Q: What does RPBE//r2SCAN+rVV10 give for the reaction SiH2Cl2(g) → SiH2Cl* + Cl* (dissociative adsorption) at two neighbouring rebonded atoms at a step's foot (bare Si and bare Si) on otherwise H-covered Si(001)-(2×1) with SB steps (rebonded) (surface cell area 4.73 nm²) (remark: not checked against measurements)?
A: The adsorption energy before reaction (negative if bound) is 0.18 eV and the reaction energy (from the separated reactants to the product) is -1.94 eV.

Q: What does rev-vdW-DF2//r2SCAN+rVV10 give for the reaction ZrCp(NMe2)3 → Zr(C5H5)(NMe2)2* + NMe2* (dissociative adsorption) on bare β-Si3N4(0001) (1.50 nm² cell) (remark: not checked against measurements)?
A: The adsorption energy before reaction (negative if bound) is -6.03 eV and the reaction energy (from the separated reactants to the product) is -5.31 eV.

Task: estimate the HSE06-D3(BJ)//r2SCAN+rVV10 with a CCSD(T) cluster correction result for the reaction Ge-O-H* + AlMe3 → Ge-O-AlMe2* + CH4 (next cycle's ligand exchange; following O-H* + GeCl4 → O-GeCl3* + HCl and then O-GeCl3* + H2O → O-GeCl2(OH)* + HCl and then O-GeCl2(OH)* + H2O → O-GeCl(OH)2* + HCl and then O-GeCl(OH)2* + H2O → O-Ge(OH)3* + HCl; the grafted Ge is bonded to one O of the surface) on SiO<sub>2</sub>(101) (α-cristobalite, 4.9 single silanols/nm²) (1.63 nm² surface cell) (remark: not checked against measurements).
Answer: adsorption energy before reaction (negative if bound) -1.22 eV, reaction energy (from the separated reactants to the separated products) -2.08 eV, reaction energy (from the separated reactants to the adsorbed products, before desorption) -2.34 eV and desorption energy of the gaseous product 0.26 eV

Task: estimate the rev-vdW-DF2//r2SCAN+rVV10 result for the reaction BCl3 → BCl2* + Cl* (dissociative adsorption) on bare Al(111) (1.10 nm² cell) (remark: not checked against measurements).
Answer: adsorption energy before reaction (negative if bound) -0.61 eV, reaction energy (from the separated reactants to the product) -0.66 eV and reaction energy (from the separated reactants to the product, at the best site found) -0.89 eV